Task: estimate the DFT-r2SCAN result for RhPtBa2N2 (Pmmm).
Answer: real part of the dielectric function at 633 nm 0.71 and imaginary dielectric function ε2(633 nm) 4.1